First-principles data

| formula | system | theory | remark | E_f (q = -1) [eV] |
|---|---|---|---|---|
| interstitial O atom in the vicinity of the a-Al₂O₃/a-InGaZn₄O₇ interface | 0.7 Å into the amorphous Al2O3 from interface 1, bonded to 1 Al + 3 Zn at charge +1, bonded to 1 Al + 1 Ga + 1 Zn at charge -2, Fermi level at the VBM of amorphous InGaZn4O7, against O2 molecules | r2SCAN | one site in one model; not checked against measurements | 1.30 |